| crystal | space group | case | theory | remark | result |
|---|---|---|---|---|---|
| NbMo | Cmmm, no. 65 | - | DFT (PBEsol) | - | density of electronic states g(E) within roughly 0.2 eV on either side of the Fermi level 0.632 states/eV per atom; average electron speed at the Fermi level 7.434 10⁵ m/s |
| Ni2GeSi(001) slab | P21/m, no. 11 | 11.5 Å thick film | DFT (PBE) | doubtful | density of electronic states g(E) within roughly 0.2 eV on either side of the Fermi level 0.450 states/eV per atom |
| HfZr(10-10) slab | R-3m, no. 166 | 3.7 Å thick film | DFT (PBE) | - | density of electronic states g(E) within roughly 0.2 eV on either side of the Fermi level 1.684 states/eV per atom |
| orthorhombic TiNiSi(010) slab | - | 5.5 Å thick film | PW91 | - | density of electronic states g(E) within roughly 0.2 eV on either side of the Fermi level 1.225 states/eV per atom |